First-principles data

Within SCAN+rVV10, BaAuCuGe₂ (I4̄m2, tetragonal) is found to have a DOS near E_F (about ±0.2 eV) of 0.359 states/eV per atom.
FrAlS2 (C2/c) was studied in DFT (r2SCAN), where its hole conductivity effective mass (directional harmonic mean) equals 2.030 mₑ.
Within DFT (LDA), SrMgTiPt2 (I-4m2) is found to have a DOS near E_F (about ±0.2 eV) of 0.927 states/eV per atom.
Within r2SCAN+SOC, Zr₂Ag₃ (P4/nmm, tetragonal) (+1% (100) biaxial strain) is found to have a theoretical energy band gap of 0.0 eV.
Sc₄GeO₈ (C2/m, monoclinic) (in the Ga₄GeO₈ lattice) was studied in DFT-PBEsol, where its static dielectric constant κ equals 15.
Ba2ZnAsP (Ima2) was studied in hybrid DFT (HSE06), where its volume per atom equals 30 A^3/atom.
MgBeAsH (P3m1) (on the lattice of MgBePH) was studied in DFT (r2SCAN), where its DOS near E_F (about ±0.2 eV) equals 0.038 states/eV per atom.
ferroelectric LiNbO₃ (under +3.6% shear between [0001] and [11̄00]) was studied in PBEsol+DMFT, where its largest long-lived d-shell local moment in the paramagnetic state equals 0.000 Bohr magnetons and its largest instantaneous d-shell magnetic moment equals 1.360 Bohr magnetons.
MnFeIrSn (Pmmm, orthorhombic) was studied in DFT (LDA) (remark: doubtful), where its formation energy per atom equals 0.1 eV per atom.
In2PSb (Pmn21) was studied in DFT-PBEsol, where its K_0 equals 52 GPa.
Sc2ZrNbGe2 (P-4m2) was studied in MACE-MPA-0 (machine-learned potential) (remark: without LO-TO splitting), where its top zone-centre optical mode equals 238 cm⁻¹.
Ga₂AlNP₂ (I4̄m2, tetragonal) was studied in DFT (LDA), where its m_e* equals 0.16 mₑ.
Within DFT (r2SCAN), Ta₄Mo₅ (P3̄m1, trigonal) is found to have a formation energy per atom of -0.2 eV per atom.
ordered Sn₀.₅Ge₂.₅N₄ (F4̄3m, cubic) was studied in PET-MAD-S 1.6 (machine-learned potential), where its formation energy per atom equals 0.0 eV per atom.
w-BN (P6₃mc, hexagonal) (under +1.5% shear between [112̄0] and [11̄00]) was studied in hybrid DFT (HSE06), where its theoretical energy band gap equals 6.5 eV. As measured, unstrained BN (phase not stated) has a band gap of 6.4 eV (300 K, indirect).
Ba2InPO6 (Fm-3m) (+0.75% biaxial strain in the (001) plane) was studied in DFT (r2SCAN), where its volume per atom equals 12 A^3/atom.
BaSiF (R-3m) was studied in SevenNet-l3i5 (machine-learned potential), where its volume per atom equals 24 A^3/atom.
Within DFT-PBEsol, chalcopyrite ZnSiN₂ is found to have a hole conductivity effective mass (directional harmonic mean) of 1.183 mₑ, a Hill-averaged shear modulus G_H of 120.3 GPa, a VRH-averaged elastic modulus E of 303.4 GPa, a stiffness matrix element C11 of 314.4 GPa and a stiffness matrix element C12 of 148.8 GPa.
Within DFT-PBEsol, Hf₂IrCo₃ (R3̄m, rhombohedral) (remark: doubtful: it relaxed to a cell whose proportions differ from the given one's by over 8%) is found to have a magnetization M of 0.1 μB/atom.
Within DFT-PBEsol, HfRuCu₄ (F4̄3m, cubic) is found to have a DOS near E_F (about ±0.2 eV) of 0.930 states/eV per atom, a Hill-averaged shear modulus G_H of 67.38 GPa, a VRH-averaged elastic modulus E of 181.1 GPa, a stiffness matrix element C11 of 306.8 GPa, a stiffness matrix element C12 of 137.1 GPa and a stiffness matrix element C44 of 57.72 GPa.
CsHF (C2/m) (-1.5% uniaxial strain along [100]) was studied in DFT (LDA) (remark: doubtful: it relaxed to a cell whose proportions differ from the given one's by over 8%), where its elastic strain energy equals 0.868 meV per atom and its σ_uniaxial (tensile > 0) equals -0.951 GPa.
Within DFT (r2SCAN), HfScZnGa (I4̄m2, tetragonal) (in the HfTiZnGa lattice) (remark: without LO-TO splitting) is found to have a top zone-centre optical mode of 280 cm⁻¹.
Within hybrid DFT (HSE06), NbAlW10 (P-1) is found to have a DOS near E_F (about ±0.4 eV) of 0.416 states/eV per atom.
MgNiO₂ (I4₁/amd, tetragonal) (under biaxial strain of +2% in the (001) plane, other dimensions fixed) was studied in AM05+SOC (remark: not the ground state), where its DOS near E_F (about ±0.2 eV) equals 0.428 states/eV per atom, its maximum site-projected spin moment equals 1.319 Bohr magnetons and its maximum absolute local orbital moment equals 0.148 Bohr magnetons.